DFT results

When T′-phase La₂CuO₄ (+3% biaxial strain in the (110) plane) is calculated with WC, the average DOS within approximately ±0.2 eV of the Fermi level is 0.127 states/eV per atom.
We ran PBEsol on Y₃ZnAl₃Si₂ in P-62m, #189 and found that its formation energy from the elements is -0.65 eV per atom.
When Ti2Pd2GeSi in R3m is calculated with WC, the electron effective mass is 1.06 m_0.
When K₂MgI₄ in I4/mmm, #139 is calculated with HSE06, the theoretical band gap is 3.42 eV.
When Sc3Pd2Ag in P4/mmm is calculated with SG4, the volume per atom is 18.2 Å^3/atom.
We ran LDA on Sr₂Mg₂SeS₃ in Pmm2, #25 and found that its formation energy from the elements is -1.82 eV per atom.
When macedonite (PbTiO₃) (-2% uniaxial strain along [100]) is calculated with r2SCAN, the strain energy is 2.138 meV atom⁻¹ and the stress along the uniaxial loading direction (positive for tension) is -2.536 GPa.
When MgZn₂Ge₃As₆ in C2, #5 is calculated with PBEsol, the volume per atom is 23.1 Å^3/atom.
When Ir₅RhSi₄ in C2/m, #12 (+3.6% biaxial strain in the (001) plane) is calculated with r2SCAN, the volume per atom is 14.8 Å^3/atom.
When AgHg₂TlTe₄ in I-42m, #121 is calculated with PET-OMat-S+D3(BJ) (machine-learned potential), the volume per atom is 35.0 Å^3/atom.
When PdPt₅Ag₂ in Immm, #71 (+1.6% uniaxial strain along [001]) is calculated with PET-OMat-S (machine-learned potential), the minimum optical phonon frequency ω_min at the Γ point (imaginary modes negative) is 64.13 cm^-1.
When BeInAlSe₄ in I-4, #82 is calculated with LDA, the electron effective mass is 0.17 m_0.
When Ca₃AlO in Pm-3m, #221 (-0.5% uniaxial strain along [110]) is calculated with HSE06, the average DOS within approximately ±0.2 eV of the Fermi level is 0.509 states/eV per atom.
We ran PBEsol on Sc₃CoAl₃Sn₂ in P-62m, #189 and found that its average DOS within approximately ±0.2 eV of the Fermi level is 0.358 states/eV per atom, its G_VRH is 64.31 GPa, its polycrystalline Young's modulus (Hill) is 156.6 GPa, its elastic stiffness c11 is 160.9 GPa, its elastic stiffness c12 is 54.57 GPa and its elastic stiffness c13 is 57.51 GPa.
We ran MS2 on TiVAlN in P-6m2, #187 and found that its average DOS within approximately ±0.2 eV of the Fermi level is 0.629 states/eV per atom.
We ran r2SCAN on WNi₆Zn in P4/mmm, #123 (-1% biaxial strain in the (001) plane) and found that its minimum optical phonon frequency ω_min at the Γ point (imaginary modes negative) is 135.2 cm^-1.
We ran M06-HF on alpha-Bi₂SeO₅ in Aem2, #39 (+3% biaxial strain in the (001) plane) and found that its theoretical band gap is 10.45 eV.
We ran PBEsol+SOC on LaFe₂SbAs in Cmcm, #63 and found that its magnetic moment is 0.71 μB/atom.
When Ba₂TiS₂Se₂ in I4/mmm, #139 (on the lattice of Ba2HfS2Se2) is calculated with r2SCAN, the avg. NN distance rNN is 2.763 Å and the ⟨dNN⟩ (Ti site, 6-fold coordination) is 2.523 Å.
We ran r2SCAN on CdZn₃W₄O₁₆ in P2, #3 (+1% biaxial strain in the (100) plane) and found that its minimum optical phonon frequency ω_min at the Γ point (imaginary modes negative) is 65.71 cm^-1, its ε∞ (isotropic average) is 4.768 and its directionally averaged long-wavelength refractive index is 2.184.
When Nb₂Mo₂CN₃ in Pm, #6 is calculated with PBEsol, the formation energy from the elements is -0.84 eV per atom.
We ran WC on Ba2LaRuO6 in R-3 (+2% uniaxial strain along [11-20], other dimensions held) (remark: not the ground state) and found that its magnetic moment is 0.30 μB/atom.
When Y₂Cl₂I₃Br in P1, #1 is calculated with rVV10 (remark: doubtful), the electron effective mass is 1.22 m_0.
We ran r²SCAN+SOC on Ta₂NbWRu₂ in Cmmm, #65 (at 20 GPa) and found that its volume per atom is 15.0 Å^3/atom.